- monoclinic Bi₃Zn₂Ca₂Ba₂As (Cm, No. 8): HSE06 (remark: doubtful: it includes the strain energy of another functional's geometry) mixing enthalpy with respect to Cmc21 BaCaZnBi₂ and Cmc21 BaCaZnAs₂ 26.7 meV per atom